r2SCAN predicts that CdCu$_{2}$Se$_{4}$Si in I$\bar{4}$2m, tetragonal (on the lattice of Cu2CdGeSe4) has a ⟨d$_{NN}$⟩ of 2.399 Å and an average Si-site bond length (4 nearest neighbors) of 2.322 Å.
PBEsol predicts that Ag$_{2}$CoGeSe$_{4}$ in Pmn2$_{1}$, orthorhombic (spins 90° spiral) has a ⟨d$_{NN}$⟩ of 2.393 Å.
PBEsol predicts that rubidium manganese trichloride in P4/mbm, tetragonal (spins up-up-down) has a ⟨d$_{NN}$⟩ of 2.696 Å.
HSE06 gives NbO$_{6}$Rb$_{2}$Ta in Imm2, orthorhombic (+3.38% shear strain between [010] and [100]) a ⟨d$_{NN}$⟩ of 2.076 Å, a shortest center-to-vertex distance in the O coordination polyhedron of 1.855 Å and a distance from O to its farthest first-shell neighbor of 2.007 Å.
r2SCAN gives Pb3O4 in P42/mbc (+2% biaxial strain in the (100) plane, other dimensions held) a ⟨d$_{NN}$⟩ of 2.206 Å, a shortest center-to-vertex distance in the Pb coordination polyhedron of 2.163 Å and a distance from Pb to its farthest first-shell neighbor of 2.356 Å.
r2SCAN gives FeGa$_{3}$Rh$_{2}$ in P4/mmm, tetragonal (on the lattice of FeRh2Al3) a ⟨d$_{NN}$⟩ of 2.511 Å and an avg. 1NN shell distance (Ga site) of 2.663 Å.
HSE06 gives NaBa2O6At in Fm-3m (-3.6% uniaxial strain along [001], other dimensions held) a ⟨d$_{NN}$⟩ of 2.172 Å, a shortest center-to-vertex distance in the O coordination polyhedron of 1.938 Å and a distance from O to its farthest first-shell neighbor of 1.961 Å.
r2SCAN gives TiAu6Sn in C2/m (+2.25% biaxial strain in the (001) plane, other dimensions held) a ⟨d$_{NN}$⟩ of 2.866 Å, a shortest center-to-vertex distance in the Au coordination polyhedron of 2.841 Å and a distance from Au to its farthest first-shell neighbor of 3.214 Å.